First-principles data

DFT-HSE06 run on monoclinic zirconium oxide, complex of a N substitutional on O and a N substitutional on O (NO–NO), charge -1, spin 1/2, on the O site with 4 Zr at a mean 2.21 Å and the O site with 4 Zr at a mean 2.21 Å, about Ci symmetry, nucleus: Zr with 6 O at 2.05 to 2.30 Å and 1 N at 2.18 Å, 2.18 Å from the atom with the most spin, mean of 2 alike (remark: this charge is never the stable one; the isotropic part is numerically unsure by about 3 MHz; the isotropic part lacks core polarization) finished: isotropic ⁹¹Zr hyperfine coupling a = -10.9 MHz
PBEsol on HSE06 geometries run on ordered Hf0.5Zr0.5O2 (Pc), complex of a Si substitutional on Hf and a Sr substitutional on Hf (SiHf–SrHf), polar orthorhombic phase, Hf and Zr in alternate (001) planes, charge -1, spin 1/2, about C1 symmetry, nucleus: Zr with 7 O at 2.05 to 2.27 Å, 2.27 Å from the atom with the most spin (remark: this charge is never the stable one; the isotropic part is numerically unsure by about 3 MHz; the isotropic part lacks core polarization) finished: isotropic ⁹¹Zr hyperfine coupling a = 7.61 MHz
PBEsol on HSE06 geometries run on monoclinic HfO2 (P21/c), S on O's site next to Zr on Hf's site, charge +1, spin 1/2, on the O site with 3 Hf at a mean 2.08 Å, about C1 symmetry, nucleus: Zr with 6 O at 2.04 to 2.23 Å and 1 S at 2.89 Å, part of the defect, 2.89 Å from the atom with the most spin (remark: this charge is never the stable one; the isotropic part is numerically unsure by about 3 MHz; the isotropic part lacks core polarization) finished: isotropic ⁹¹Zr hyperfine coupling a = -3.58 MHz
DD-PBE0 on HSE06 geometries run on 2H-aluminium nitride, complex of a Zr substitutional on Al and a missing Al atom (ZrAl–VAl), charge -1, spin 1/2, about C1 symmetry, nucleus: Zr with 5 N at 1.93 to 2.52 Å, part of the defect, 4.27 Å from the atom with the most spin (remark: the isotropic part is numerically unsure by about 3 MHz; the isotropic part lacks core polarization) finished: isotropic ⁹¹Zr hyperfine coupling a = 0.16 MHz
DD-PBE0 on HSE06 geometries run on zircon-type ZrSiO4, complex of an Al substitutional on Si and a missing O atom (AlSi–VO), charge +2, spin 1/2, about C1 symmetry, nucleus: Zr with 8 O at 2.13 to 2.32 Å, 4.73 Å from the atom with the most spin (remark: the isotropic part is numerically unsure by about 3 MHz; the isotropic part lacks core polarization) finished: isotropic ⁹¹Zr hyperfine coupling a = -0.62 MHz